Relaxed structures from a DFT study of C on As's site at the Al core of the 90° Shockley partial in AlAs (F-43m)

They can include metastable forms and reference structures, such as a clean host or a free molecule. Learned potentials proposed many of the starting structures, and made any amorphous part.

The defect in the dipole's cell (Al288As287C, charge +1), relaxed in r2SCAN:
576
Lattice="19.6482 -19.728 0.0167 22.0094 19.728 -0.0284 0 0 16.0645" pbc="T T T"
As 20.446 -16.854 0.016
Al 22.745 -16.024 0.023
As 22.636 -13.563 0.012
As 15.678 -13.548 0.014
Al 18.007 -12.73 0.014
As 17.975 -10.267 0.008
As 10.991 -10.248 0.029
Al 20.298 -9.451 0.004
Al 13.308 -9.366 0.03
As 20.334 -6.988 0.001
As 13.328 -6.878 0.042
Al 29.537 -6.214 0.018
Al 8.645 -6.095 0.043
As 29.602 -3.746 0.013
Al 3.846 -2.87 0.018
Al 18.13 -2.889 0.018
Al 1.122 0.418 0.021
As 35.477 2.837 0.011
As 7.647 2.862 0.002
Al 23.516 3.716 -0.012
Al 37.802 3.717 -0.011
As 30.654 6.126 0.04
As 16.729 6.179 -0.005
As 23.633 6.175 -0.005
Al 19.039 6.99 -0.007
Al 25.967 6.997 0.004
Al 32.991 6.989 0.009
As 12.158 9.425 -0.012
As 19.062 9.443 0.002
As 26.011 9.462 0.001
Al 14.46 10.221 0.023
Al 21.367 10.28 -0.006
Al 28.343 10.296 0.017
As 21.33 12.741 -0.008
As 28.328 12.765 0
Al 16.725 13.485 -0.005
Al 23.642 13.567 -0.01
As 23.536 16.028 -0.021
Al 18.894 16.831 -0.022
As 15.745 -3.693 0.058
As 8.68 -3.63 0.068
As 3.467 -0.422 0.088
Al 8.1 0.404 0.089
Al 30.635 3.643 0.099
As 14.433 12.666 0.071
Al 31.921 -3.017 0.228
Al 11.153 -2.979 0.309
As 32.478 -0.608 0.743
As 34.781 -0.614 1.751
C 12.239 -3.644 1.92
Al 14.209 -3.039 1.949
As 28.846 -0.472 1.937
Al 24.357 0.43 1.927
Al 11.084 0.652 1.854
As 16.982 -16.839 2.016
Al 19.298 -16.013 2.022
As 19.176 -13.557 2.019
As 26.066 -13.526 1.998
Al 14.476 -12.745 2.022
Al 21.486 -12.737 2.018
As 14.471 -10.262 2.016
As 21.451 -10.278 2.01
As 28.336 -10.268 1.999
Al 23.756 -9.45 2.01
Al 30.652 -9.52 2.007
Al 16.808 -9.44 2.016
Al 9.857 -9.341 2.036
As 30.644 -7.087 2.012
As 16.84 -6.972 2.015
As 23.786 -6.993 2.003
As 9.91 -6.838 2.026
Al 19.176 -6.17 2.007
Al 26.094 -6.184 2.002
Al 12.196 -5.685 1.958
As 5.065 -3.666 2.031
As 19.302 -3.705 2.006
As 26.189 -3.721 1.994
Al 35.154 -3.046 2.016
Al 21.646 -2.868 1.994
Al 28.497 -2.932 2.012
As 15.005 -0.538 1.988
As 21.999 -0.416 1.976
Al 17.385 0.378 1.976
Al 39.332 0.436 1.972
As 17.713 2.839 1.989
As 4.241 2.866 2.01
As 24.686 2.879 1.984
As 10.921 3.037 1.983
Al 34.2 3.595 2.021
Al 20.038 3.689 1.991
Al 27.058 3.691 1.998
Al 6.497 3.757 1.984
Al 13.238 3.783 2.027
As 34.149 6.091 2.004
As 13.285 6.213 1.999
As 20.161 6.151 2.001
As 27.146 6.161 2.006
Al 8.704 7.024 1.969
Al 15.599 6.982 2.011
Al 22.478 6.996 2.002
Al 29.495 6.985 2.049
As 15.61 9.425 2.027
As 22.521 9.459 2.004
As 29.539 9.476 2.022
Al 17.909 10.25 2.011
Al 24.843 10.291 2.006
As 17.871 12.705 2.013
As 24.821 12.757 2.001
Al 20.164 13.548 2.001
Al 27.147 13.595 2.007
As 20.05 16.008 1.987
Al 22.342 16.849 1.985
As 22.005 19.304 1.99
Al 32.936 -6.306 2.121
Al 7.412 -2.826 2.066
Al 4.685 0.424 2.059
As 7.089 -0.355 2.184
As 31.765 2.787 2.153
As 32.893 -3.869 2.264
Al 31.077 0.417 2.474
Al 11.377 -2.985 3.625
As 11.812 -0.519 3.827
As 13.302 -6.849 3.94
As 15.681 -3.639 3.94
As 38.126 -0.421 3.923
Al 27.695 0.419 3.891
Al 35.746 0.422 3.888
As 20.45 -16.854 4.028
Al 22.75 -16.026 4.037
As 15.677 -13.557 4.023
As 22.631 -13.57 4.027
Al 18.006 -12.737 4.024
Al 24.925 -12.742 4.024
As 10.993 -10.26 4.032
As 17.978 -10.276 4.018
As 24.884 -10.291 4.017
Al 20.299 -9.457 4.017
Al 27.184 -9.49 4.011
Al 13.302 -9.348 3.993
As 27.184 -7.051 4.012
As 20.337 -6.996 4.008
Al 29.499 -6.338 4.02
Al 22.652 -6.167 4.008
Al 15.662 -6.111 4.016
Al 8.694 -6.013 4.019
As 29.49 -3.918 4.003
As 36.291 -3.77 4.047
As 22.772 -3.706 3.998
As 8.793 -3.508 4.012
Al 3.82 -2.876 4.027
Al 18.089 -2.872 3.973
Al 25.091 -2.88 3.997
As 3.476 -0.421 4.02
As 18.469 -0.422 4.015
As 25.39 -0.423 3.964
Al 1.146 0.422 4.001
Al 14.063 0.426 4.034
Al 20.848 0.416 3.985
As 28.209 2.843 4.027
As 14.33 2.872 3.994
As 21.18 2.867 3.993
As 35.456 2.864 4.009
As 7.553 3.013 4.029
Al 16.632 3.697 4.007
Al 23.52 3.707 3.99
Al 37.799 3.708 3.989
Al 9.824 3.841 4.046
As 16.719 6.15 4.015
As 23.64 6.171 4.003
As 9.847 6.268 3.984
Al 12.154 7.021 4.013
Al 19.026 6.976 4.01
Al 25.974 7.002 4.009
Al 32.992 6.977 4.017
As 19.056 9.431 4.014
As 12.153 9.454 4.013
As 26.025 9.473 4.01
Al 14.467 10.211 4.044
Al 21.36 10.272 4.012
Al 28.358 10.321 4.02
As 21.323 12.732 4.008
As 28.368 12.804 4.009
Al 16.727 13.5 4.03
Al 23.632 13.56 4.006
As 23.518 16.019 3.995
Al 18.891 16.852 3.986
Al 30.621 3.636 4.147
As 30.649 6.118 4.08
As 14.451 12.645 4.087
Al 31.701 -3.042 4.267
Al 8.042 0.617 4.297
As 31.185 -0.622 4.801
Al 10.346 0.564 5.461
As 28.87 -0.618 5.773
As 12.231 -3.59 5.938
As 34.813 -0.478 5.929
Al 39.316 0.424 5.941
As 16.962 -16.849 6.027
Al 19.285 -16.025 6.035
As 19.167 -13.566 6.035
Al 14.509 -12.701 6.026
Al 21.479 -12.746 6.036
As 21.443 -10.287 6.028
As 28.335 -10.261 6.026
As 14.479 -10.226 6.002
Al 23.748 -9.461 6.024
Al 30.647 -9.499 6.042
Al 9.83 -9.4 6.042
Al 16.818 -9.433 6.018
As 30.642 -7.061 6.049
As 16.856 -6.97 6.001
As 23.771 -7.006 6.019
As 9.846 -6.914 6.033
Al 19.187 -6.16 6.008
Al 26.079 -6.213 6.021
Al 12.202 -6.072 6.011
As 26.149 -3.761 6.014
As 5.045 -3.701 6.02
As 19.288 -3.697 5.974
Al 28.46 -3.039 6
Al 21.638 -2.869 5.994
Al 35.131 -2.943 6.037
Al 7.377 -2.828 6.006
Al 14.634 -2.836 6.028
As 21.992 -0.419 5.984
Al 24.324 0.439 5.98
As 4.213 2.869 6.04
As 10.983 2.912 5.96
As 17.741 2.857 6.011
As 24.664 2.885 6.005
Al 13.256 3.74 6.006
Al 20.057 3.695 6.006
Al 27.022 3.705 6.01
As 13.29 6.185 6.003
As 20.17 6.156 6.015
As 27.128 6.167 6.024
As 34.197 6.169 6.024
Al 8.702 7.027 6.006
Al 15.595 6.977 6.028
Al 22.485 6.992 6.012
As 15.611 9.422 6.049
As 22.521 9.453 6.017
As 29.511 9.462 6.035
Al 17.913 10.242 6.024
Al 24.841 10.279 6.017
As 17.883 12.692 6.026
As 24.81 12.741 6.012
Al 20.167 13.556 6.014
Al 27.133 13.569 6.009
As 20.051 16.02 5.998
Al 22.344 16.857 6.002
As 22.025 19.318 5.98
As 26.059 -13.522 6.05
Al 32.945 -6.296 6.107
As 6.768 -0.427 6.122
Al 4.492 0.408 6.075
Al 17.347 0.411 6.051
Al 34.278 3.705 6.051
Al 6.474 3.758 6.06
Al 29.473 6.986 6.063
As 32.911 -3.855 6.195
As 14.969 -0.372 6.153
As 31.945 2.839 6.171
Al 32.596 0.459 6.486
As 10.209 -0.428 7.733
Al 10.845 -2.816 7.895
As 25.54 -0.416 7.931
Al 27.928 0.423 7.905
Al 35.972 0.403 7.89
As 22.631 -13.563 8.048
As 15.676 -13.547 8.04
Al 18.007 -12.732 8.043
Al 24.917 -12.702 8.046
As 17.974 -10.269 8.031
As 24.895 -10.251 8.037
Al 13.323 -9.427 8.031
Al 20.296 -9.45 8.033
Al 27.202 -9.447 8.033
As 13.365 -6.956 8.008
As 20.333 -6.985 8.022
As 27.225 -6.994 8.034
Al 15.713 -6.158 8.019
Al 22.651 -6.161 8.025
Al 8.62 -6.141 8.044
As 36.287 -3.792 8.025
As 8.53 -3.683 8.048
As 15.838 -3.699 8.001
As 22.769 -3.694 8.007
As 29.6 -3.745 8.047
Al 3.843 -2.868 8.043
Al 18.195 -2.879 8.01
Al 25.096 -2.863 8.01
As 18.576 -0.435 7.989
As 38.28 -0.429 7.983
Al 20.892 0.422 7.99
As 35.477 2.836 8.043
As 7.627 2.869 8.029
As 21.194 2.874 8.014
As 28.236 2.861 7.998
As 14.408 3.009 8.015
Al 23.523 3.716 8.016
Al 37.804 3.717 8.02
Al 9.878 3.76 7.971
Al 16.69 3.762 8.02
As 9.854 6.205 7.99
As 16.757 6.201 8.032
As 23.634 6.173 8.025
Al 12.155 6.991 8.011
Al 19.055 7.008 8.026
Al 25.965 6.99 8.034
Al 32.988 6.974 8.036
As 12.156 9.428 8.02
As 19.072 9.458 8.034
As 26.002 9.453 8.032
Al 21.374 10.288 8.026
Al 28.331 10.277 8.044
As 21.332 12.747 8.024
As 28.305 12.741 8.028
Al 16.726 13.487 8.028
Al 23.643 13.569 8.022
As 23.535 16.029 8.01
Al 18.898 16.834 8.013
As 20.435 -16.857 8.05
Al 22.732 -16.025 8.059
As 10.989 -10.267 8.054
Al 29.536 -6.214 8.051
As 3.462 -0.421 8.123
Al 1.12 0.416 8.057
Al 7.924 0.394 8.103
Al 30.632 3.636 8.128
As 30.649 6.117 8.069
Al 14.459 10.223 8.057
As 14.434 12.668 8.104
Al 31.92 -3.016 8.261
Al 13.967 0.61 8.255
As 32.478 -0.608 8.776
Al 11.655 0.606 9.408
As 34.781 -0.613 9.783
As 12.253 -3.577 9.895
As 26.067 -13.536 10.035
As 14.472 -10.277 10.048
As 21.446 -10.274 10.044
As 28.336 -10.277 10.03
Al 16.811 -9.456 10.044
Al 30.649 -9.519 10.039
Al 23.752 -9.446 10.045
As 30.643 -7.086 10.045
As 16.857 -6.988 10.037
As 23.78 -6.987 10.036
Al 19.191 -6.169 10.035
Al 26.089 -6.179 10.036
Al 12.195 -6.067 9.985
As 19.325 -3.704 10.028
As 26.178 -3.716 10.026
Al 35.154 -3.045 10.049
Al 21.662 -2.865 10.022
Al 28.489 -2.931 10.043
Al 14.692 -2.838 9.994
As 28.837 -0.471 9.968
As 15.287 -0.44 10.034
As 22.025 -0.414 9.991
Al 17.554 0.408 10.026
Al 24.371 0.43 9.952
Al 39.34 0.439 10.012
As 4.231 2.862 10.045
As 10.973 2.93 9.968
As 17.772 2.868 10.023
As 24.69 2.88 10.016
Al 6.491 3.743 10.014
Al 20.075 3.709 10.027
Al 27.058 3.685 10.03
Al 13.232 3.805 9.989
As 34.147 6.085 10.037
As 13.299 6.237 10.031
As 20.181 6.166 10.033
As 27.14 6.152 10.039
Al 8.71 7.011 9.994
Al 15.607 6.996 10.037
Al 22.491 7.004 10.035
As 22.526 9.465 10.037
Al 17.915 10.26 10.043
Al 24.845 10.292 10.039
As 17.876 12.713 10.047
As 24.82 12.757 10.034
Al 20.169 13.553 10.034
Al 27.145 13.588 10.04
As 20.059 16.013 10.022
Al 22.353 16.852 10.023
As 22.019 19.308 10.038
As 16.981 -16.836 10.052
Al 19.297 -16.013 10.06
As 19.173 -13.556 10.053
Al 14.478 -12.757 10.055
Al 21.483 -12.735 10.054
Al 9.832 -9.404 10.068
As 9.846 -6.912 10.055
As 5.053 -3.675 10.065
Al 7.38 -2.806 10.098
Al 4.663 0.417 10.113
Al 34.199 3.59 10.054
Al 29.487 6.964 10.082
As 15.617 9.437 10.059
As 29.517 9.448 10.054
Al 32.935 -6.305 10.153
As 31.761 2.785 10.185
As 32.892 -3.868 10.297
As 7.046 -0.357 10.252
Al 31.071 0.415 10.505
As 11.814 -0.4 11.729
Al 27.692 0.419 11.927
Al 35.745 0.423 11.921
As 24.884 -10.292 12.049
Al 27.184 -9.492 12.039
As 27.181 -7.052 12.043
As 20.335 -6.991 12.047
As 13.337 -6.91 12.027
Al 22.65 -6.162 12.044
Al 15.699 -6.146 12.042
As 29.485 -3.917 12.035
As 15.808 -3.68 12.034
As 22.763 -3.699 12.042
Al 18.185 -2.874 12.037
Al 25.086 -2.876 12.035
Al 11.213 -2.781 12.006
As 25.386 -0.419 12.004
As 38.126 -0.42 11.956
Al 14.104 0.404 11.972
Al 20.941 0.421 12.033
As 14.333 2.868 11.976
As 21.206 2.876 12.035
As 35.455 2.865 12.043
As 7.576 2.982 12.047
Al 16.631 3.697 12.015
Al 23.537 3.715 12.03
Al 37.798 3.712 12.027
Al 9.856 3.79 11.983
As 9.858 6.231 11.998
As 16.726 6.152 12.041
As 23.649 6.178 12.039
Al 12.152 7.024 12.028
Al 19.032 6.98 12.038
Al 25.98 7.005 12.045
As 19.06 9.435 12.046
As 12.151 9.457 12.046
As 26.027 9.477 12.044
Al 21.364 10.276 12.045
As 21.328 12.736 12.042
As 28.372 12.807 12.043
Al 23.638 13.563 12.041
As 23.533 16.024 12.036
Al 18.893 16.854 12.019
As 20.455 -16.854 12.067
Al 22.756 -16.028 12.074
As 15.672 -13.553 12.066
As 22.633 -13.571 12.062
Al 18.003 -12.737 12.06
Al 24.928 -12.745 12.055
As 10.991 -10.273 12.071
As 17.974 -10.275 12.055
Al 20.296 -9.454 12.053
Al 13.315 -9.399 12.051
Al 29.497 -6.337 12.052
Al 8.702 -6.024 12.074
As 36.292 -3.769 12.079
As 8.741 -3.505 12.077
Al 3.84 -2.876 12.078
As 3.5 -0.42 12.098
As 18.612 -0.431 12.054
Al 1.162 0.422 12.056
As 28.207 2.841 12.062
As 30.646 6.112 12.115
Al 32.99 6.966 12.053
Al 14.466 10.212 12.073
Al 28.36 10.32 12.055
As 14.451 12.647 12.12
Al 16.727 13.502 12.062
Al 30.619 3.631 12.182
Al 31.697 -3.042 12.298
Al 8.081 0.588 12.348
As 31.181 -0.622 12.833
Al 10.423 0.609 13.45
As 28.868 -0.618 13.808
As 28.338 -10.27 14.05
As 26.148 -3.761 14.049
Al 28.459 -3.039 14.033
As 34.809 -0.478 13.959
As 15.095 -0.442 14.038
Al 17.463 0.412 14.039
Al 24.339 0.44 14.034
Al 39.312 0.426 13.975
As 17.733 2.865 14.036
As 24.67 2.888 14.048
As 10.969 2.95 13.982
Al 13.238 3.749 13.952
Al 20.059 3.7 14.038
Al 27.027 3.709 14.048
As 13.291 6.189 14.025
As 20.17 6.159 14.047
Al 8.712 7.016 14.013
Al 15.595 6.979 14.045
Al 22.487 6.995 14.047
As 24.819 12.748 14.047
Al 20.167 13.555 14.047
As 20.052 16.019 14.031
Al 22.346 16.857 14.036
As 22.02 19.316 14.018
As 16.964 -16.848 14.062
Al 19.287 -16.024 14.071
As 19.166 -13.564 14.07
As 26.07 -13.532 14.078
Al 14.507 -12.697 14.076
Al 21.479 -12.745 14.068
As 21.442 -10.285 14.061
As 14.476 -10.219 14.076
Al 23.747 -9.459 14.054
Al 30.648 -9.5 14.073
Al 9.834 -9.393 14.08
Al 16.819 -9.436 14.062
As 30.642 -7.062 14.081
As 16.858 -6.975 14.052
As 23.769 -7.004 14.053
As 9.854 -6.902 14.083
Al 32.944 -6.296 14.139
Al 19.189 -6.164 14.055
Al 26.078 -6.213 14.053
Al 12.209 -6.063 14.069
As 5.077 -3.692 14.079
As 19.294 -3.701 14.066
As 12.253 -3.574 14.139
Al 14.664 -2.906 14.077
Al 21.644 -2.869 14.055
Al 35.129 -2.943 14.068
Al 7.423 -2.836 14.112
As 22.014 -0.42 14.057
Al 4.556 0.411 14.145
As 4.239 2.867 14.074
Al 6.506 3.747 14.075
Al 34.277 3.706 14.086
As 27.131 6.172 14.06
As 34.196 6.171 14.063
Al 29.476 6.991 14.099
As 15.611 9.422 14.079
As 22.524 9.457 14.051
As 29.515 9.469 14.071
Al 17.913 10.241 14.055
Al 24.846 10.284 14.053
As 17.883 12.691 14.058
Al 27.145 13.576 14.051
As 32.909 -3.856 14.225
As 6.862 -0.429 14.221
As 31.944 2.84 14.205
Al 32.594 0.46 14.518
As 10.594 -0.46 15.861
Al 27.933 0.425 15.944
Al 35.966 0.403 15.92
As 25.547 -0.417 15.981
As 38.271 -0.432 16.011
Al 20.87 0.418 16.046
As 28.24 2.865 16.034
As 14.313 3.009 16.031
Al 16.663 3.738 16.047
Al 9.861 3.803 15.976
As 9.854 6.232 16.024
Al 12.161 6.99 16.036
Al 24.922 -12.702 16.068
As 24.898 -10.253 16.064
Al 27.205 -9.452 16.057
As 27.227 -6.998 16.062
Al 15.688 -6.15 16.057
Al 22.652 -6.164 16.063
As 36.284 -3.795 16.056
As 22.777 -3.698 16.057
Al 25.103 -2.865 16.05
As 18.534 -0.442 16.054
Al 14.379 0.62 16.055
As 21.179 2.87 16.051
